DFT results

With MS1, we obtain for CsInBr3 in P-1 (remark: doubtful) a hole mass (harmonic mean over directions) of 2.356 m_e.
With DFT-HSE06, we obtain for spinel Mg2GeO4 a hole mass (harmonic mean over directions) of 0.933 m_e.
With HSE12, we obtain for CsRbAs3 in Fmmm a hole mass (harmonic mean over directions) of 0.552 m_e.
With DFT-r2SCAN, we obtain for AgInSTe in Cc a hole mass (harmonic mean over directions) of 0.225 m_e.